DFT results

compound, space group, system, functional, remark, result
monoclinic HfO2, P21/c, "Ba on Hf's site next to Sr on Hf's site, in its lowest form at each charge", HSE06, the pair may not be bound; its two charges lie on unlike sites or axes; not checked against measurements, "ε(-2/-4) − E_VBM at ΔV/V = -1.5% (hydrostatic) 2.162 eV; ε(-2/-4) − E_VBM at ΔV/V = +1.5% (hydrostatic) 2.319 eV; defect level E(-2/-4) − E_v, (001) biaxial strain of -2% 2.468 eV; defect level E(-2/-4) − E_v, (001) biaxial strain of +2% 2.148 eV; CTL (-2/-4) referenced to the valence band edge at -1% strain, uniaxial loading along [100] 2.207 eV; CTL (-2/-4) referenced to the valence band edge at +1% strain, uniaxial loading along [100] 2.291 eV"
gallium mononitride, -, "Be–Be defect pair (Be_Ga–Be_Ga), in its lowest form at each charge", HSE06, the pair may not be bound; not checked against measurements, "ε(-1/-2) − E_VBM at ΔV/V = -1.5% (hydrostatic) 1.185 eV; ε(-1/-2) − E_VBM at ΔV/V = +1.5% (hydrostatic) 1.282 eV; defect level E(-1/-2) − E_v, (001) biaxial strain of -2% 1.164 eV; defect level E(-1/-2) − E_v, (001) biaxial strain of +2% 1.120 eV; thermodynamic transition level (-1/-2) relative to the valence band maximum, uniaxial stress along [100] giving -1% strain, energetically preferred orientation 1.189 eV; thermodynamic transition level (-1/-2) relative to the valence band maximum, uniaxial stress along [100] giving +1% strain, energetically preferred orientation 1.202 eV"
diamond cubic Si, Fd-3m, "In on Si's site next to interstitial Ni, in its lowest form at each charge", HSE06, -, "ε(+1/0) − E_VBM at ΔV/V = -1.5% (hydrostatic) 0.127 eV; ε(+1/0) − E_VBM at ΔV/V = +1.5% (hydrostatic) 0.119 eV; thermodynamic transition level +1/0 above the valence band edge for -2% biaxial strain on (001), in the most stable defect orientation 0.130 eV; thermodynamic transition level +1/0 above the valence band edge for +2% biaxial strain on (001), in the most stable defect orientation 0.009 eV; thermodynamic transition level (+1/0) relative to the valence band maximum, uniaxial stress along [110] giving -1% strain, energetically preferred orientation 0.121 eV; thermodynamic transition level (+1/0) relative to the valence band maximum, uniaxial stress along [110] giving +1% strain, energetically preferred orientation 0.109 eV"